First-principles data

Within r2SCAN+U+rVV10, K6NiCl8 (space group Fm-3m) is found to have an electron occupation of the 3p subshell per potassium atom of 6.0, a centroid of the occupied K 3p PDOS (E_VBM = 0) of -11.28 eV, an electron occupation of the 3d subshell per nickel atom of 8.2, a centroid of the occupied Ni 3d PDOS (E_VBM = 0) of -2.62 eV, an electron occupation of the 3p subshell per chlorine atom of 5.8 and a centroid of the occupied Cl 3p PDOS (E_VBM = 0) of -1.00 eV.